First-principles data

Crystal	Symmetry	System	Method	Remark	Equilibrium E<sub>a</sub> for Sc-vacancy-assisted diffusion from the ground-state site, Sc-rich [eV]	Equilibrium E<sub>a</sub> for Al-vacancy-assisted diffusion from the ground-state site, Sc-rich [eV]	Equilibrium E<sub>a</sub> for Sc-vacancy-assisted diffusion from the ground-state site, Al-rich [eV]	Equilibrium E<sub>a</sub> for Al-vacancy-assisted diffusion from the ground-state site, Al-rich [eV]
AlSc	Pm-3m	Na dissolved, chemical-potential range limited by precipitation of the pure elements or by vacancies forming spontaneously, without other compounds as competing phases	optB86b-vdW on r2SCAN geometries	the same calculation in r2SCAN missed its lab check; this route is in doubt	3.38	3.15	1.82	5.40